At the r2SCAN meta-GGA level, ScVZn4 [F-43m, cubic] shows a mean Bader charge on scandium atoms of 1.49 e, a mean Bader charge on vanadium atoms of 0.60 e and a mean Bader charge on zinc atoms of -0.52 e.
According to r2SCAN meta-GGA, Y2Zn2Sn [Cmmm, orthorhombic] has a mean Bader charge on yttrium atoms of 1.54 e, a mean Bader charge on zinc atoms of -0.89 e and a mean Bader charge on tin atoms of -1.29 e.
According to r2SCAN meta-GGA, BiO2 [Pmc21, orthorhombic] has a mean Bader charge on bismuth atoms of 2.26 e and a mean Bader charge on oxygen atoms of -1.13 e.
At the r2SCAN+rVV10 level, Sr2PdP [P21/m, monoclinic] shows a mean Bader charge on strontium atoms of 1.32 e, a mean Bader charge on palladium atoms of -1.16 e and a mean Bader charge on phosphorus atoms of -1.47 e.